DFT results

* LiAuAs (F-43m): r2SCAN flat-surface absorptance averaged over the solar spectrum 37 %, LSPR quality factor −ε′/ε″ (λ = 633 nm) 1.47, 633 nm reflectivity 70 %, daylight transmittance at a film thickness of 10 nm 65 %